Computed values

compound & symmetry & system & theory & remark & density of electronic states g(E) within roughly 0.4 eV on either side of the Fermi level [states/eV per atom] & spin polarisation in the vicinity of the Fermi level [%] & total spin moment per cell [μ_B] & maximum atom-resolved spin moment [μ_B] \\
\hline
Pu2Ni2In & P4/mbm & neutral nickel antisite on the plutonium site, supercell of 30 atoms & GGA-PBEsol & not the ground state & 2.563 & 75.84 & 56.23 & 4.607 \\